We ran LAK on r2SCAN geometries on an O atom (bonded to 1 Ga and 3 Zn; 2.96 Å from the defect) at interstitial H (charge -1; as H on metal; nearest metals Zn at 1.6 Å, Ga at 2.4 Å, Ga at 2.6 Å, Zn at 3.3 Å and Zn at 3.4 Å) in amorphous InGaZnO4 (cooled at 270 K/ps) (remark: such values missed their lab check; a learned potential made the glass; usually not the lowest form at this charge; includes a lasting rearrangement of the glass) and found that its nuclear quadrupole coupling constant C_Q of ¹⁷O is -2.56 MHz.